{"formula": "Yb on an α-Ga₂O₃(112̄0) substrate", "xc": "DFT-r2SCAN", "interfacial energy γ [J/m2]": -7.60}
{"formula": "Au4 Cd2 Sr1", "sg": "I4/mmm", "xc": "DFT-r2SCAN", "EFG Vzz (Au) [×10²¹ V/m²]": 11.1, "EFG asymmetry parameter η at the Au site": 0.88}
{"formula": "CaCu5-type ThFe₅", "xc": "r²SCAN + spin-orbit coupling", "Th orbital magnetic moment (spin quantization axis along a) [Bohr magnetons]": -0.073}
{"formula": "Cs3 Ir1 Na1 O4", "sg": "C2/c", "xc": "DFT-r2SCAN", "magnitude of e²qQ/h at the Ir site [MHz]": 1060, "max. NQR freq. (Ir) [MHz]": 530}
{"formula": "Sr2NbN3", "sg": "C2/c", "case": "interstitial Nb", "xc": "r²SCAN with HSE06 band edges", "(+1/0) thermodynamic transition level above the valence band edge [eV]": 2.38, "(+1/0) thermodynamic transition level below the conduction band edge [eV]": 0.98, "(0/-1) thermodynamic transition level above the valence band edge [eV]": 2.70, "(0/-1) thermodynamic transition level below the conduction band edge [eV]": 0.66}
{"formula": "Co1 Ga1 Hf4", "sg": "I422", "xc": "r²SCAN + spin-orbit coupling", "hafnium orbital moment m_orb for S ∥ c [Bohr magnetons]": -0.016, "μ_orb of Hf (spins ∥ [110]) [Bohr magnetons]": -0.012, "μ_orb of Co (spins ∥ [110]) [Bohr magnetons]": 0.081}
{"formula": "In0.3125Ga0.6875As/In0.5Al0.125Ga0.375As0.6875Sb0.3125 on InP(001)", "xc": "HSE06 + spin-orbit coupling", "CBM of In₀.₅Al₀.₁₂₅Ga₀.₃₇₅As₀.₆₈₇₅Sb₀.₃₁₂₅ relative to In₀.₃₁₂₅Ga₀.₆₈₇₅As [eV]": 0.203, "VBM of In₀.₃₁₂₅Ga₀.₆₈₇₅As relative to In₀.₅Al₀.₁₂₅Ga₀.₃₇₅As₀.₆₈₇₅Sb₀.₃₁₂₅ [eV]": -0.268, "computed Eg(In₀.₅Al₀.₁₂₅Ga₀.₃₇₅As₀.₆₈₇₅Sb₀.₃₁₂₅) [eV]": 0.581}
{"formula": "LiTcO₄·3H₂O", "sg": "P6₃mc", "case": "p-type carriers", "xc": "HSE06 + spin-orbit coupling", "remark": "The holes are so heavy that they may hop rather than move in bands, which the calculation assumes", "highest power factor normalised by the relaxation time at room temperature [×10¹⁰ W/(m K² s)]": 12}
{"formula": "Co1 Fe1 O6 Y2", "sg": "C2/m", "xc": "r²SCAN+U", "valence band effective density of states Nv at room temperature [cm⁻³]": 3e+19, "energy separation to the next valence band of the same spin [eV]": 0.28, "energy separation between the spin-up and spin-down valence-band maxima [eV]": 0.34}
{"formula": "Al3 Pd2 U1", "sg": "P6/mmm", "xc": "DFT-r2SCAN", "stiffness matrix element C11 [GPa]": 218, "stiffness matrix element C12 [GPa]": 75.4, "stiffness matrix element C13 [GPa]": 72.1, "stiffness matrix element C33 [GPa]": 256, "stiffness matrix element C44 [GPa]": 71.5}
{"formula": "Au1 Ge4 K3", "sg": "Pmmn", "xc": "r²SCAN shifted to the HSE06 gap", "α_direct at λ = 589 nm [per μm]": 30}
{"formula": "Ge1 Hg1 Rb1 Se3", "sg": "C2/m", "xc": "r²SCAN+rVV10", "EFG Vzz (Hg) [×10²¹ V/m²]": -65.2, "EFG asymmetry parameter η at the Hg site": 0.22}
{"formula": "Ga1 Pt1 Sc1 Si1", "sg": "C2/m", "xc": "DFT-r2SCAN", "EFG Vzz (Pt) [×10²¹ V/m²]": 13.2, "EFG asymmetry parameter η at the Pt site": 0.12}
{"formula": "melt-quenched amorphous Sb₁₆Se₄₉S₃₀Te₅", "xc": "r²SCAN with HSE06's shift", "computed Tauc gap [eV]": 1.492, "index of refraction at 1550 nm": 2.727}
{"formula": "Au2 Ga1 La1", "sg": "P6₃/mmc", "case": "197Au Mössbauer parameters", "xc": "DFT-r2SCAN", "quadrupolar splitting for Au [mm/s]": 0.76, "EFG Vzz (Au) [×10²¹ V/m²]": 7.15, "EFG asymmetry parameter η at the Au site": 0.00}
{"formula": "Ir4 Sn1 Ti1 Zn2", "sg": "P4/mmm", "xc": "DFT-r2SCAN", "magnitude of e²qQ/h at the Ir site [MHz]": 223, "max. NQR freq. (Ir) [MHz]": 112}
{"formula": "Mn1 Ni1 Np2 S5", "sg": "Cmc2₁", "xc": "DFT-r2SCAN", "magnitude of e²qQ/h at the Mn site [MHz]": 18.0, "max. NQR freq. (Mn) [MHz]": 5.11}
{"formula": "F5 Hg1 Rb1", "sg": "C2/m", "xc": "DFT-r2SCAN", "EFG Vzz (Hg) [×10²¹ V/m²]": -35.7, "EFG asymmetry parameter η at the Hg site": 0.03}
{"formula": "MoN on an AlP(110) substrate", "xc": "DFT-r2SCAN", "interfacial energy γ [J/m2]": 0.06}
{"formula": "L12 Cu₃Al", "xc": "DFT-r2SCAN", "lowest plasmon excitation energy [eV]": 2.20, "spectral width of the transmission window above the plasmon [eV]": 0.00}
{"formula": "Cu2 Hf1 S2 Se1", "sg": "C2/m", "case": "p-type carriers", "xc": "r²SCAN + spin-orbit coupling", "remark": "The undoped crystal's own electrons and holes change the coefficient by 10 μV/K or more up to 10¹⁹ per cm³ at 900 K, and the second set's often at heavier doping and lower temperature too. Those values hang on the gap, and on giving electrons and holes the same relaxation time. r2SCAN usually makes a gap too narrow", "highest power factor normalised by the relaxation time at room temperature [×10¹⁰ W/(m K² s)]": 11}
{"formula": "melt-quenched amorphous Sb₃₁Se₆₉", "xc": "r²SCAN+rVV10", "average BEC of Sb [e]": 2.90, "average BEC of Se [e]": -1.30}
{"formula": "B6 Ba7 O18 Zr1", "sg": "R3̄", "case": "substitutional Nb impurity at the Zr site", "xc": "r²SCAN with HSE06 band edges", "remark": "further charges may be stable", "(+1/0) thermodynamic transition level above the valence band edge [eV]": 3.46, "(+1/0) thermodynamic transition level below the conduction band edge [eV]": 2.29}
{"formula": "Mn1 N8 Na4 Np3", "sg": "P1̄", "xc": "r²SCAN shifted to the HSE06 gap", "α_direct at λ = 589 nm [per μm]": 15}
{"formula": "Hg1 I6 Np1 Tl2", "sg": "R3", "xc": "r²SCAN+U", "EFG Vzz (Hg) [×10²¹ V/m²]": 0.39, "EFG asymmetry parameter η at the Hg site": 0.00, "magnitude of e²qQ/h at the Hg site [MHz]": 3.65, "max. NQR freq. (Hg) [MHz]": 1.82}
{"formula": "O4 Rh2 Sr1", "sg": "I4₁", "xc": "DFT-r2SCAN", "on-site magnetic moment m_Rh [Bohr magnetons]": 0.50}
{"formula": "As2 Se2 Te1", "sg": "C2/m", "case": "Te-site vacancy, Δμ at the growth limit of lowest defect ΔHf", "xc": "r²SCAN+rVV10 with HSE06 band edges", "remark": "further charges may be stable; From another starting structure this defect rearranged the whole cell, so a lower form exists, its energies are upper limits, and its levels may be wrong. But that is only a suspicion, since that run was in the first supercell, whose crystal had moved, and may have been on another site", "defect formation energy at mid-gap [eV]": 1.35}
{"formula": "I3 O9 Sm1", "sg": "P2₁/c", "case": "interstitial O, equilibrated with the crystal's decomposition phases", "xc": "r²SCAN with HSE06 band edges", "remark": "further charges may be stable", "defect formation energy at the valence band maximum (q = +2) [eV]": -1.52, "defect formation energy at the valence band maximum (q = +1) [eV]": 0.30}
{"formula": "Cu2AuSbS4", "sg": "I-42m", "case": "electrons", "xc": "HSE06 + spin-orbit coupling", "thermoelectric power (TEP) at room temperature with doping of 1e+18 per cubic centimetre [μV K⁻¹]": -194, "thermoelectric power (TEP) at room temperature with doping of 1e+19 per cubic centimetre [μV K⁻¹]": -72, "thermoelectric power (TEP) at room temperature with doping of 1e+20 per cubic centimetre [μV K⁻¹]": -66}
{"formula": "Ga2 Mn2 Si1", "sg": "P3̄m1", "xc": "r²SCAN + spin-orbit coupling", "manganese orbital moment m_orb for S ∥ c [Bohr magnetons]": 0.026, "gallium orbital moment m_orb for S ∥ c [Bohr magnetons]": -0.001, "silicon orbital moment m_orb for S ∥ c [Bohr magnetons]": -0.003, "Mn orbital magnetic moment (spin quantization axis along a) [Bohr magnetons]": 0.018, "Ga orbital magnetic moment (spin quantization axis along a) [Bohr magnetons]": -0.003, "Si orbital magnetic moment (spin quantization axis along a) [Bohr magnetons]": 0.000}
{"formula": "Au3 Fr1 P2 Rb2", "sg": "R3̄m", "case": "197Au Mössbauer parameters", "xc": "r²SCAN+rVV10", "quadrupolar splitting for Au [mm/s]": -6.05, "EFG Vzz (Au) [×10²¹ V/m²]": -57.0, "EFG asymmetry parameter η at the Au site": 0.05}
{"formula": "Gd1 H4 N1 O12 P4", "sg": "C2/c", "xc": "r²SCAN + spin-orbit coupling", "magnetic anisotropy constant K [MJ/m³]": 0.069, "E_MCA [meV per magnetic atom]": 0.10}